Calculated properties

Calculations on PbMgSSe (No. 123) with SevenNet-l3i5 (machine-learned potential) yield a volume of 24.6 Å³/atom.